Calculated properties

- SbCl3 [Pnma, orthorhombic]: r2SCAN+rVV10 bulk modulus 11 GPa
- Zr3Rh2IrGa3 [P-62m, hexagonal]: DFT-r2SCAN V_zz(Ga) 3.22 ×10²¹ V/m², η of the EFG at Ga 0.07, absolute value of eQV_zz/h at the gallium nucleus 13.3 MHz, highest pure quadrupole resonance frequency of gallium 6.66 MHz
- Tl4GeSiS6 [P1, triclinic]: r2SCAN+rVV10 E_form -0.59 eV per atom
- RaLa2ZnS5 [I4/mcm]: r2SCAN+rVV10 number of electrons in occupied 5d states per La atom 1.8, number of electrons in occupied 4f states per La atom 0.2, occupied La 4f band center relative to the valence band maximum -1.44 eV, number of electrons in occupied 3d states per Zn atom 10, occupied Zn 3d band center relative to the valence band maximum -6.38 eV, number of electrons in occupied 3p states per S atom 5.0
- Fr2NaCdF6 [Fm-3m, cubic]: DFT-r2SCAN atomic volume 18.5 A^3/atom
- MgPdAs [P4/nmm]: DFT-r2SCAN mean imaginary part of the interband dielectric function from 800 to 2500 nm 19
- Sr2Mg3Au4Al [P-4m2]: DFT-r2SCAN unscreened plasma energy of the conduction electrons 4.42 eV, smallest eigenvalue of the unscreened plasma frequency tensor 3.38 eV, lowest bulk plasmon energy 8.18 eV, plasmonic figure of merit −ε′/ε″ at 633 nm 1.0, solar absorptance α_s (opaque) 27 %, visible transmittance T_vis at a film thickness of 10 nm 32 %
- C4H6CuO6 [P2_1/c, monoclinic]: r2SCAN+rVV10 hole effective mass at 10° from the c axis 5.6 m_0, effective hole mass parallel to b 10 m_0, m_h* (10° from a*) 20 m_0